[LDA] ordered Mg₀.₂Zn₀.₈Se (R-3m): N(E) within ~0.2 eV of E_F = 0.246 states/eV per atom
[PBEsol] InZnIrBa (R3m): bulk modulus K = 58 GPa
[r²SCAN] NiRhSrBaO₆ (F-43m): V/N = 12 Å3/atom
[PBEsol] CoIrV (P6₃/mmc): bulk modulus K = 305 GPa
[GFN1-xTB (tight binding)] Ag₂BeI₄ (I-42m): θ_D from elastic constants = 118.9 K
[r²SCAN+D3(BJ)-ATM] NbHfLaO₆ (P-31c): static relative permittivity = 28
[HSE06] NaCl2 (I4/mmm): density = 1.814 g cm⁻³, avg. NN distance r_NN = 2.526 Å, lattice parameter a = 3.942 Å, c lattice constant = 22.12 Å, avg. NN distance at the Na site (5 neighbors) = 2.796 Å
[r²SCANh] Ge₅Si (P-3m1): calculated minimum direct band gap = 0.660 eV
[PBEsol] Ni₄Mn₃Co (P4/mmm) (remark: not the ground state): N(E) within ~0.2 eV of E_F = 1.339 states/eV per atom, spin polarization P close to the Fermi level = 10.98 %, G_VRH = 120.3 GPa, E_Hill = 304.7 GPa, second-order elastic constant C11 = 403.4 GPa, second-order elastic constant C12 = 45.51 GPa
[PBEsol] GaInCu₂Te₄ (I-4), +0.75% equibiaxial strain in (110): V/N = 28 Å3/atom
[HISS] CrSrF₆ (P312), lattice parameters set to SrMoF₆ values: calculated band gap = 4.6 eV
[HSE06] Au₅Ag₃ (Amm2): ΔE_f = 0.0 eV per atom